Computed values

Q: What does r2SCAN give for As on O's site in alpha-Al2O3 (R-3c) (net spin 1 μB at charge +2 and 0 μB at charge +1) (remark: one charge is never the lowest (negative U); such values missed their lab check)?
A: The emission linewidth at 0 K for electron capture by the +2 charge state is 0.69 eV and the spectral width of the emission at T = 0 K (h⁺ capture, initial q = +1) is 0.63 eV.

Q: What does detailed balance with unit sticking on r²SCAN+rVV10//rev-vdW-DF2 give for Pt(111) with adsorbed cyclo-CH2CH2CH2CH2CH2CH2 (remark: the same calculation in rev-vdW-DF2 missed its lab check on binding energies)?
A: The base-10 logarithm of the desorption rate constant in s⁻¹ at 200 °C is 5.4, the base-10 logarithm of the desorption rate constant in s⁻¹ at 300 °C is 7.2 and the base-10 logarithm of the desorption rate constant in s⁻¹ at 400 °C is 8.3.

Q: What does RPBE//rev-vdW-DF2 give for the reaction Ir(EtCp)(CO)2* → Ir(cyclo[C(CHCH3)CHCHCHCH])(CO)2* + H* on Ir(111) precovered with 1.9 (EtCp) per nm² (periodic surface cell of 1.61 square nanometres)?
A: The saddle-point energy with respect to the gaseous reactant is 0.63 eV and the change in transition-state energy from the clean surface, with both energies relative to the gas is 1.10 eV.

Task: estimate the rev-vdW-DF2 result for AlH3(N(CH3)3) on Ru(0001) with 11.8 F nm⁻² preadsorbed (periodic surface cell of 1.02 square nanometres) (remark: an adsorbed state may be short-lived; it may split as it lands).
Answer: shortest Al–Ru bond length between adsorbate and surface 2.55 Å, shortest H–Ru bond length between adsorbate and surface 1.71 Å, intra-adsorbate Al–N bond length 1.94 Å, intra-adsorbate C–N bond length 1.50 Å and longest aluminum-hydrogen bond length in the adsorbate 1.79 Å